formula; space group; system; theory; remark; result; experiment
HfZr2CN2; Imm2; -; r²SCAN+rVV10; -; formation energy -1.76 eV per atom; -
AuPd2Sc3; P4/mmm, no. 123; -; HSE06; -; volume 18.5 Å³ per atom; -
TaAgCl6; R-3, no. 148; (0001) biaxial strain, ε = -0.75%; BEEF-vdW; without LO-TO splitting; highest zone-center phonon frequency 358 cm⁻¹; -
PbIrNb; F-43m, no. 216; -; AK13; doubtful; "mean electronic relative permittivity 24.29; long-wavelength refractive index (mean over directions) 4.929"; -
Zr3S4Te2; P-3m1, no. 164; (0001) biaxial strain, ε = -1%; r2SCAN; -; density of states within about 0.2 eV of the Fermi level 0.226 states/eV per atom; -
B20 RuGe; -; under uniaxial strain of -1% in the [001] direction; SOGGA; -; lowest optical phonon at the zone centre (negative if imaginary) 119.9 cm⁻¹; -
Y4GaInN6; Cm, no. 8; -; r2SCAN; -; formation energy -1.24 eV per atom; -
PbLi2GeS4; I-42m, no. 121; -; M06-SX; -; calculated band gap 3.39 eV; band gap 2.41 eV (tetragonal)
ScZn2BiO6; R3; -; PBEsol; without LO-TO splitting; highest zone-center phonon frequency 622 cm⁻¹; -
TaNbAl6; P4/mmm; -; HSE06; -; volume 16.8 Å³ per atom; -
sodium tetrathiotantalate (Na3TaS4); P-43m, no. 215; -; PBEsol; -; volume 40.6 Å³ per atom; -
PdTiZr; P4/nmm, no. 129; (001) biaxial strain, ε = +1.6%; r2SCAN; -; lowest optical phonon at the zone centre (negative if imaginary) 82.67 cm⁻¹; -